First-principles data

## Ti4Pt3NiGe4 in R3m, +3% biaxial strain in the (0001) plane
mBJ results
theoretical minimum direct energy gap: 1.106 eV

## TiW in Pm-3m, -1% biaxial strain in the (001) plane
PW91 results
V/N: 16 A^3/atom

## MnTe in P63/mmc, at 3 GPa
DFT-PBEsol results
theoretical Eg: 0.0 eV
measured: MnTe (NiAs type, P63/mmc) at ambient pressure: band gap = 1.3 eV (bulk crystal)

## NiWSi4 in R-3m, #166, at p = 2.5 GPa
DFT-PBEsol results
remark: doubtful
density of states within about 0.2 eV of the Fermi energy: 0.197 states/eV per atom

## ordered Hf0.5Zr0.5O2 in P-4m2, #115
optB86b-vdW results
E_f: -3.7 eV/atom

## Co5Ir in Amm2, #38, (100) in-plane biaxial strain of +2%
DFT-PBE results
density of states within about 0.2 eV of the Fermi energy: 1.104 states/eV per atom
spin polarisation near the Fermi level: -26.21 %
largest atomic spin magnetic moment: 1.768 μB
ΔE vs. the undeformed cell: 12.27 meV per atom
average of the two in-plane principal stresses (tension taken as positive): 8.239 GPa

## IrRu2TiO8 in P2/m, #10
SevenNet-0 (machine-learned potential) results
E_f: -1.4 eV/atom

## NbWS2Te2 in P3m1, #156
PBE+D3(BJ) results
E_f: -0.6 eV/atom

## Ag2CuSn in P3m1, at 8 GPa
DFT-PBEsol results
density of states within about 0.4 eV of the Fermi energy: 0.325 states/eV per atom

## Al3PAsSb in Cm
DFT-PBE results
effective mass of electrons: 0.34 m₀

## InAlBN3 in P3m1
DFT (LDA) results
effective mass of electrons: 0.30 m₀

## NiK2Si2O6 in Fdd2, #43
DFT (r2SCAN) results
largest atomic spin magnetic moment: 1.690 μB

## PtVS2Se2 in C2/m, #12
PBE+D3(BJ) results
density of states within about 0.2 eV of the Fermi energy: 0.382 states/eV per atom
spin polarisation near the Fermi level: 63.56 %
largest atomic spin magnetic moment: 1.102 μB

## AlAuIr3B7 in Pm, #6
DFT-PBEsol results
mean distance between the iridium site and the 8 closest atoms: 2.233 Å

## CuCdO2 in R3m, #160
MACE-MPA-0 (machine-learned potential) results
V/N: 14 A^3/atom

## rock-salt SnS
DFT (LDA) results
bulk modulus K: 66 GPa
measured: SnS (gamma): bulk modulus = 86 GPa

## Sb3B5N8 in Pmm2
DFT (LDA) results
V/N: 13 A^3/atom

## TlGaO2 in Fd-3m, at 5 GPa
DFT (LDA) results
V/N: 17 A^3/atom

## Zn12PdEu4 in Im-3m, #229
PBE+U results
magnetic moment per atom: 1.7 μ_B/atom

## ordered Na0.5Li0.5Ta0.5Nb0.5O3 in R3, #146
SevenNet-l3i5+D3(BJ) (machine-learned potential) results
E_f: -2.6 eV/atom

## Ba2NbSnO6 in P4/mmm
MACE-MPA-0 (machine-learned potential) results
bulk modulus K: 109 GPa

## MoB in I41/amd, +1% uniaxial strain along [100]
PET-MAD-S 1.6 (machine-learned potential) results
ΔE vs. the undeformed cell: 1.157 meV per atom
stress along the uniaxial loading direction (positive for tension): 3.605 GPa

## GeZn2O4 in I-42m
AM05 results
theoretical Eg: 2.1 eV
measured: GeZn2O4 (R-3): band gap = 4.68 eV

## ZrMoN2 in P-6m2
DFT-PBE results
V/N: 13 A^3/atom

## Bi3Tl5 in I4/mcm, #140
DFT (LDA) results
V/N: 29 A^3/atom

## ordered Ba0.5Ca0.5HfO3 in P4/mmm, #123
DFT-PBE results
effective mass of electrons: 0.50 m₀

## ordered In0.75Al0.25As in R3m, #160, (0001) in-plane biaxial strain of -0.8%
PET-MAD-S 1.6 (machine-learned potential) results
V/N: 27 A^3/atom

## GaS, atomically thin sheet, +1.5% in-plane uniaxial strain perpendicular to the shortest lattice vector
DFT-PBEsol results
electron affinity: 3.8 eV

## HfZrCrN3 in Imm2, at 8 GPa
DFT (r2SCAN) results
remark: doubtful
density of states within about 0.2 eV of the Fermi energy: 0.406 states/eV per atom

## ordered Na0.5Li0.5S in P3m1, #156
DFT (r2SCAN) results
E_f: -1.0 eV/atom

## Hg3Cu in P63/mmc, #194
DFT-PBEsol results
E_f: 0.1 eV/atom

## AlHf6SiC4 in P-6m2, #187
DFT-PBE results
density of states within about 0.4 eV of the Fermi energy: 0.250 states/eV per atom